DFT results

At the r²SCAN level, a Ga atom (bonded to 4 O at 1.84 to 1.88 Å) in amorphous In-Ga-Zn-O (In:Ga:Zn = 1:3:2) (defect-free, melt-quenched sample 7) (remark: such values missed their lab check; a learned potential made the glass) shows a quadrupole coupling C_Q of ⁷¹Ga of -16.7 MHz and a field-gradient asymmetry η of 0.77.
According to LAK on r²SCAN geometries, a Ga atom (bonded to 4 O at 1.81 to 1.89 Å) (the lower in coupling of 2 such) in amorphous oxide of In and Ga in the atomic ratio 1:1 (defect-free, melt-quenched sample 2) (remark: such values missed their lab check; a learned potential made the glass) has a quadrupole coupling C_Q of ⁷¹Ga of -26.0 MHz.
At the r²SCAN with semicore states level, a Ga atom (bonded to 4 O at 1.79 to 1.90 Å) in amorphous In-Ga-Zn oxide (In:Ga:Zn = 2:1:1) (defect-free, quenched sample 5) (remark: such values missed their lab check; a learned potential made the glass) shows a quadrupole coupling C_Q of ⁷¹Ga of 17.8 MHz.
According to r²SCAN, a Ga atom (bonded to 4 O; 3.53 Å from the defect) at an O vacancy holding two H (charge 0; as two H on metals; the missing O was bonded to 2 In and 1 Ga; nearest metals In at 2.0 Å, Ga at 2.0 Å, In at 2.9 Å, Ga at 3.6 Å and Ga at 3.9 Å) in InGaZnO₄ (amorphous) (remark: such values missed their lab check; a learned potential made the glass; includes a lasting rearrangement of the glass; the sign means little, as η is near 1) has a quadrupole coupling C_Q of ⁷¹Ga of 16.1 MHz and a field-gradient asymmetry η of 0.95.
At the HSE06 on r²SCAN geometries level, a Ga atom (bonded to 4 O; 3.59 Å from the defect) at interstitial H (charge -1; as a hydroxyl; nearest metals Zn at 2.3 Å, Zn at 2.4 Å, Ga at 2.5 Å, Ga at 2.6 Å and In at 2.6 Å) in amorphous In-Ga-Zn-O (In:Ga:Zn = 3:1:1) (remark: such values missed their lab check; a learned potential made the glass; it may ionize in a larger cell; metals trap two of the electrons, and in HSE06 such forms are almost never as stable as charge +1) shows a quadrupole coupling C_Q of ⁷¹Ga of -23.7 MHz.
According to r²SCAN, a Ga atom (bonded to 4 O; 2.46 Å from the defect) at an O vacancy (charge 0; the missing O was bonded to 3 Ga; nearest metals Ga at 1.2 Å, Ga at 1.9 Å, Ga at 2.5 Å, Ga at 3.3 Å and Ga at 3.4 Å) in Ga₂O₃ (amorphous) (remark: such values missed their lab check; a learned potential made the glass; includes a lasting rearrangement of the glass) has a quadrupole coupling C_Q of ⁷¹Ga of -15.6 MHz and a field-gradient asymmetry η of 0.51.
At the HSE06 on r²SCAN geometries level, a Ga atom (neighbours O at 1.80, 1.85 and 1.90 Å; H at 1.58 Å; nearest metal Ga at 3.08 Å; 1.58 Å from the defect) at an O vacancy holding one H (charge +1; as H on metal; the missing O was bonded to 3 Ga; nearest metals Ga at 1.8 Å, Ga at 2.0 Å, Ga at 2.0 Å, Zn at 3.2 Å and Ga at 3.4 Å) in amorphous oxide of Ga and Zn in the atomic ratio 5:1 (remark: such values missed their lab check; a learned potential made the glass; includes a lasting rearrangement of the glass) shows a quadrupole coupling C_Q of ⁷¹Ga of -22.6 MHz and a field-gradient asymmetry η of 0.47.
According to r²SCAN with semicore states, a Ga atom (bonded to 4 O at 1.81 to 1.88 Å) (the lower in coupling of 2 such) in amorphous oxide of In and Ga in the atomic ratio 1:5 (defect-free, melt-quenched sample 2) (remark: such values missed their lab check; a learned potential made the glass) has a quadrupole coupling C_Q of ⁷¹Ga of -19.4 MHz.
At the LAK on r²SCAN geometries level, a Ga atom (bonded to 4 O; to 5 O without the defect; 2.07 Å from the defect) at an O vacancy (charge +2; the missing O was bonded to 3 In and 1 Ga; nearest metals Ga at 2.1 Å, In at 2.4 Å, In at 2.6 Å, Ga at 3.2 Å and In at 3.3 Å) in amorphous In-Ga oxide (In:Ga = 2:1) (remark: such values missed their lab check; a learned potential made the glass) shows a quadrupole coupling C_Q of ⁷¹Ga of -12.5 MHz.
According to LAK on r²SCAN geometries, a Ga atom (bonded to 4 O; 3.74 Å from the defect) at interstitial H (charge -1; as a hydroxyl; nearest metals Zn at 2.3 Å, Ga at 2.3 Å, Ga at 2.5 Å, Ga at 3.2 Å and Zn at 3.3 Å) in amorphous oxide of Ga and Zn in the atomic ratio 1:1 (remark: such values missed their lab check; a learned potential made the glass; it may ionize in a larger cell; metals trap two of the electrons, and in HSE06 such forms are almost never as stable as charge +1; includes a lasting rearrangement of the glass) has a quadrupole coupling C_Q of ⁷¹Ga of 20.9 MHz.
At the r²SCAN level, a Ga atom (bonded to 4 O at 1.83 to 1.89 Å) in amorphous In-Ga-Zn-O (In:Ga:Zn = 1:1:2) (defect-free, melt-quenched sample 5) (remark: such values missed their lab check; a learned potential made the glass) shows a quadrupole coupling C_Q of ⁷¹Ga of -20.8 MHz and a field-gradient asymmetry η of 0.48.
According to r²SCAN, a Ga atom (bonded to 6 O; 3.44 Å from the defect) at interstitial H (charge +1; as a hydroxyl; nearest metals In at 2.4 Å, Ga at 2.5 Å, Ga at 2.6 Å, Ga at 2.8 Å and Ga at 3.0 Å) in amorphous In-Ga-Zn-O (In:Ga:Zn = 1:4:1) (remark: such values missed their lab check; a learned potential made the glass; the sign means little, as η is near 1) has a quadrupole coupling C_Q of ⁷¹Ga of 12.0 MHz and a field-gradient asymmetry η of 0.95.